Computed values

| formula | symmetry | functional | result |
|---|---|---|---|
| Yb4Rh7As6 | Im-3m, no. 229 | DFT (r2SCAN) | imaginary dielectric function ε_2 (interband only) at 0.5 eV 67; imaginary dielectric function ε_2 (interband only) at 0.75 eV 37; imaginary dielectric function ε_2 (interband only) at 1 eV 32; imaginary dielectric function ε_2 (interband only) at 1.25 eV 30; imaginary dielectric function ε_2 (interband only) at 1.5 eV 25; imaginary dielectric function ε_2 (interband only) at 2 eV 17 |
| Rh3Zn5 | Cmmm | DFT (r2SCAN) | imaginary dielectric function ε_2 (interband only) at 3 eV 9.1; imaginary dielectric function ε_2 (interband only) at 5 eV 10 |
| La2Pd4AlSn3 | P-4m2, no. 115 | DFT (r2SCAN) | imaginary dielectric function ε_2 (interband only) at 0.5 eV 65; imaginary dielectric function ε_2 (interband only) at 0.75 eV 35; imaginary dielectric function ε_2 (interband only) at 1 eV 20; imaginary dielectric function ε_2 (interband only) at 1.25 eV 17; imaginary dielectric function ε_2 (interband only) at 1.5 eV 14; imaginary dielectric function ε_2 (interband only) at 2 eV 14 |
| Ca2PtZn | P2_1/m, no. 11 | DFT (r2SCAN) | imaginary dielectric function ε_2 (interband only) at 0.5 eV 47; imaginary dielectric function ε_2 (interband only) at 0.75 eV 32; imaginary dielectric function ε_2 (interband only) at 1 eV 24; imaginary dielectric function ε_2 (interband only) at 1.25 eV 19; imaginary dielectric function ε_2 (interband only) at 1.5 eV 12; imaginary dielectric function ε_2 (interband only) at 2 eV 11 |
| Ba2MgPd4Sb3 | P-4m2, no. 115 | DFT (r2SCAN) | imaginary dielectric function ε_2 (interband only) at 3 eV 7.5; imaginary dielectric function ε_2 (interband only) at 5 eV 5.9 |
| Sc3RhO | I4/mcm, no. 140 | DFT (r2SCAN) | imaginary dielectric function ε_2 (interband only) at 0.5 eV 56; imaginary dielectric function ε_2 (interband only) at 0.75 eV 30; imaginary dielectric function ε_2 (interband only) at 1 eV 17; imaginary dielectric function ε_2 (interband only) at 1.25 eV 13; imaginary dielectric function ε_2 (interband only) at 1.5 eV 12; imaginary dielectric function ε_2 (interband only) at 2 eV 10 |
| Sc2Pd9Au | P4/mmm, no. 123 | DFT (r2SCAN) | imaginary dielectric function ε_2 (interband only) at 0.5 eV 73; imaginary dielectric function ε_2 (interband only) at 0.75 eV 43; imaginary dielectric function ε_2 (interband only) at 1 eV 30; imaginary dielectric function ε_2 (interband only) at 1.25 eV 27; imaginary dielectric function ε_2 (interband only) at 1.5 eV 19; imaginary dielectric function ε_2 (interband only) at 2 eV 22 |
| YNiGe2 | Cmcm, no. 63 | DFT (r2SCAN) | imaginary dielectric function ε_2 (interband only) at 3 eV 13; imaginary dielectric function ε_2 (interband only) at 5 eV 11 |
| Mg2Rh2Zn3 | C2/m, no. 12 | DFT (r2SCAN) | imaginary dielectric function ε_2 (interband only) at 0.5 eV 43; imaginary dielectric function ε_2 (interband only) at 0.75 eV 56; imaginary dielectric function ε_2 (interband only) at 1 eV 36; imaginary dielectric function ε_2 (interband only) at 1.25 eV 25; imaginary dielectric function ε_2 (interband only) at 1.5 eV 22; imaginary dielectric function ε_2 (interband only) at 2 eV 17 |
| BaIr2In3 | Cmcm, no. 63 | DFT (r2SCAN) | imaginary dielectric function ε_2 (interband only) at 0.5 eV 63; imaginary dielectric function ε_2 (interband only) at 0.75 eV 57; imaginary dielectric function ε_2 (interband only) at 1 eV 36; imaginary dielectric function ε_2 (interband only) at 1.25 eV 24; imaginary dielectric function ε_2 (interband only) at 1.5 eV 15; imaginary dielectric function ε_2 (interband only) at 2 eV 10 |
| ScHf3Pt4 | Pm | DFT (r2SCAN) | imaginary dielectric function ε_2 (interband only) at 3 eV 13; imaginary dielectric function ε_2 (interband only) at 5 eV 11 |
| Ti3CrCo2 | Cmmm, no. 65 | DFT (r2SCAN) | imaginary dielectric function ε_2 (interband only) at 0.5 eV 62; imaginary dielectric function ε_2 (interband only) at 0.75 eV 31; imaginary dielectric function ε_2 (interband only) at 1 eV 24; imaginary dielectric function ε_2 (interband only) at 1.25 eV 25; imaginary dielectric function ε_2 (interband only) at 1.5 eV 24; imaginary dielectric function ε_2 (interband only) at 2 eV 24 |
| Sr2Zn6Si3 | P-62m, no. 189 | DFT (r2SCAN) | imaginary dielectric function ε_2 (interband only) at 0.5 eV 10; imaginary dielectric function ε_2 (interband only) at 0.75 eV 15; imaginary dielectric function ε_2 (interband only) at 1 eV 20; imaginary dielectric function ε_2 (interband only) at 1.25 eV 12; imaginary dielectric function ε_2 (interband only) at 1.5 eV 13; imaginary dielectric function ε_2 (interband only) at 2 eV 19 |
| MgIr2Zn3Ge2 | P3m1, no. 156 | DFT (r2SCAN) | imaginary dielectric function ε_2 (interband only) at 3 eV 11; imaginary dielectric function ε_2 (interband only) at 5 eV 11 |
| Pt2FeAl | P4/mmm, no. 123 | DFT (r2SCAN) | imaginary dielectric function ε_2 (interband only) at 0.5 eV 34; imaginary dielectric function ε_2 (interband only) at 0.75 eV 44; imaginary dielectric function ε_2 (interband only) at 1 eV 48; imaginary dielectric function ε_2 (interband only) at 1.25 eV 44; imaginary dielectric function ε_2 (interband only) at 1.5 eV 35; imaginary dielectric function ε_2 (interband only) at 2 eV 23 |
| Sc2Pd4Sn3 | P-3m1, no. 164 | DFT (r2SCAN) | imaginary dielectric function ε_2 (interband only) at 0.5 eV 55; imaginary dielectric function ε_2 (interband only) at 0.75 eV 58; imaginary dielectric function ε_2 (interband only) at 1 eV 49; imaginary dielectric function ε_2 (interband only) at 1.25 eV 40; imaginary dielectric function ε_2 (interband only) at 1.5 eV 22; imaginary dielectric function ε_2 (interband only) at 2 eV 14 |